YF3 (010), top Y atom (originally bonded to 8 F) carrying 1 Me2amd (the surface has 1 F fewer; Me2amd = N,N'-dimethylacetamidinate), periodic surface cell, 1.66 nm² in area by r2SCAN+rVV10 → Bader charge of the Y atom 2.37 e, sum of the Bader charges of the ligands -0.64 e, Y atom outward displacement 0.05 Å, smallest bond length linking the yttrium atom to the surface 2.26 Å, no. of Y-surface bonds left 7
aqueous [ZrCl(OH)4(H2O)]⁻, distorted octahedral, singlet by ωB97M-V/SMD//B3LYP-D4 with no outer waters → orbital energy of the HOMO -9.603 eV, LUMO energy level (E_LUMO, potentially a diffuse state) 0.649 eV, ΔE_solv (continuum model) -316.8 kJ mol⁻¹, dipole moment about the center of mass 8.05 D
perovskite-type CdSnO3, space group Pnma, zero stress, pseudocubic axes with a ≤ b ≤ c by PBEsol on r2SCAN+rVV10 geometries (remark: not checked against measurements) → mean Z*aa(Cd) 2.55 e, site-averaged b-axis Born effective charge of cadmium 2.55 e, average c-axis Born charge of cadmium 2.49 e, mean Z*aa(Sn) 4.26 e, site-averaged b-axis Born effective charge of tin 4.26 e, average c-axis Born charge of tin 4.25 e
the aqueous equilibrium H2P2O7²⁻ ⇌ HP2O7³⁻ + H⁺, ligand, in any protonation state: pyrophosphate by ωB97M-V/SMD//B3LYP-D4 with 12 explicit outer waters (remark: the method's mean absolute error on like measurements is 1.1 log units) → dissociation constant (pKa, 25 °C) 6.2, ΔG° of reaction at 25 °C 35.4 kJ mol⁻¹
water-solvated [Mn(NO3)(OH)(H2O)4] complex, octahedral, sextet, ligand bound by 1 O; ligand, in any protonation state: nitrate by B3LYP-D4/C-PCM with no outer waters → Mn–O bond distance to the ligand 2.315 Å, d(Mn–OH) 2.004 Å, shortest Mn–Ow bond distance 2.255 Å, maximum Mn–O(water) bond length 2.289 Å
free-standing (101) slab of tetragonal (P42/nmc) HfO2 with 5 cation layers, orientation referred to a 3.6 Å × 3.6 Å × 5.2 Å cell, in-plane strain εxx = εyy = -1.5%, uncovered faces by one-shot HSE06 on r2SCAN+rVV10 orbitals and geometries (remark: not checked against measurements; the k-mesh can miss a band edge) → ionisation energy I (mean of top and bottom faces) 8.07 eV, mean electron affinity of the two faces 2.06 eV, computed band gap (counting any surface states) 6.01 eV
Al(C2H5)2 on Al/Co-terminated CoAl(110) by rev-vdW-DF2 → smallest bond length between Al of the adsorbate and Co of the surface 2.31 Å, nearest-neighbour distance from adsorbate Al to surface Al 2.80 Å, smallest bond length between C of the adsorbate and Co of the surface 2.19 Å, maximum Al-C bond length within the adsorbate 2.22 Å, maximum C–C bond distance in the adsorbate 1.54 Å
hydroxylated monoclinic ZrO2(-111), with 4.5 bridging OH per nm², C atom (in C4H9S; bonded to 3 H and C) of reacted BuSH (split into C4H9S (on Zr) and H (on O)), coverage 0.75 per nm² by HSE06 ΔSCF on r2SCAN+rVV10 geometries (remark: its lab check passed, but had no case like this; other products may be lower) → C 1s binding energy (referenced to the vacuum level of the adsorbate-free surface, calibrated to one measured line) 289.17 eV
reaction dmap* + N2H4* → Hdmap* + NH2NH* on Cu(111), Hdmap: 1-dimethylamino-2-propanol, dmap: 1-dimethylamino-2-propoxide by harmonic transition-state theory on rev-vdW-DF2 (remark: this method missed its lab check on barriers) → log10 of the site-normalized forward rate constant in s⁻¹ at unit coverages, 200 °C 6.7, log10 of the site-normalized forward rate constant in s⁻¹ at unit coverages, 300 °C 7.6, log10 of the site-normalized forward rate constant in s⁻¹ at unit coverages, 400 °C 8.3, log₁₀(k_−1/s⁻¹), reverse step, per site with θ = 1 for each reacting adsorbate, T = 300 °C 10.9
amorphous SiO2 with a surface OH density of 4.1 nm⁻², O atom (in a molecule with no bond to the surface; bonded to S; accepting an H bond from O; one of 2 alike) of intact adsorbed MeSO3H, surface coverage 0.69 nm⁻² by r2SCAN+rVV10 (remark: one small patch, and a learned potential made the glass; the surface is metastable, as it has a lower form) → r(O-S) 1.44 Å, H-bond distance as acceptor, measured to the H on the donor O 1.83 Å, height along the surface normal, measured from the adsorbate-free slab's topmost heavy atom -0.2 Å
Be/Hf co-substituted wurtzite AlN with cation-site fractions of 8.33% Be and 8.33% Hf, zero external stress, random alloy modelled by one Al40Be4Hf4N48 SQS by r2SCAN+rVV10 (remark: this method missed its lab check) → k_t² 8.0 %
aqueous-phase scission of the Si-O linkage by NH2O⁻ in the Si(CH3)3-OSiH3 cluster representing an organosilicate low-κ dielectric, microsolvated by 3 extra waters, 1 mol/L etchant, associative route by ωB97M-V/C-PCM//B3LYP-D4 (remark: this method missed its lab check) → activation free energy at 25 °C (largest rise from the reactants or any earlier minimum) 53.2 kJ mol⁻¹, log10 of the Eyring rate constant per bond (s⁻¹) at 25 °C and 1 M etchant 3.5
OH-terminated amorphous Al2O3 (7.2 OH nm⁻²), reaction triazole* → triazole at a full inhibitor layer of 1,2,4-triazole (bound by triazole + OH* → C2H2N3* + H2O; 2.7 per nm²), 1.11 nm² of surface per supercell by transition-state theory on r2SCAN+rVV10 (remark: this method missed its lab check on layers' densities and losses; one patch of a glass that a learned potential made; the saddle may be that of another motion; the slab has a lower form) → log10 of the net rate per site in s⁻¹ at 150 °C, ignoring competing reactions -2.4, log10 of the net rate per site in s⁻¹ at 250 °C, ignoring competing reactions 1.5, log10 of the net rate per site in s⁻¹ at 350 °C, ignoring competing reactions 4.1, log10 of the net rate per site in s⁻¹ at 450 °C, ignoring competing reactions 6.0
(2×2) phase of fcc-site O on Ir(111) at 1/4 ML coverage, surface Ir atom (bonded to 9 Ir, and to Si of the adsorbate; 1.2 Å below the adsorbate-free surface's top heavy atom) beside reacted SiH3 (split into Si (on Ir and O), OH (with O from the slab, with no bond to the surface) and 2 × H (on Ir)), surface coverage 0.98 nm⁻² by PBEsol ΔSCF on r2SCAN+rVV10 geometries (remark: its lab check passed, but had no case like this; other products may be lower) → Ir 4f7/2 XPS peak position on a Fermi-referenced binding-energy scale calibrated with one measured line 60.53 eV, iridium 4f7/2 core-electron binding energy shift (ΔCEBE) from the same level in the substrate -0.28 eV
clean Mo(110) surface, reaction MoCl5 → MoCl4* + Cl* at a full inhibitor layer of 1,3-dimethylimidazol-2-ylidene (bound by IMe → C5H7N2* + ½ H2; 2.6 per nm²), less one molecule per cell,, 1.54 nm² of surface per supercell by rev-vdW-DF2//r2SCAN+rVV10 (remark: not checked against measurements) → transition-state level, with the zero of energy at the separated reactants -5.24 eV, transition-state energy relative to the adsorbed state 0.03 eV, reaction energy to the adsorbed products, relative to the separated reactants -5.42 eV
hexagonal GaN (space group P63mc), H interstitial at an a-type TED, Burgers vector 1/3⟨11-20⟩, line along [0001], glide plane (1-100), core structure: 5/7 ring, one defect per 10.4 Å of line by DFT-r2SCAN (remark: this method missed its lab check in Si) → binding energy to the dislocation (positive = attractive) at a Fermi level 1.14 eV above the VBM 2.61 eV, binding energy to the dislocation (positive = attractive) at a Fermi level 1.99 eV above the VBM 3.88 eV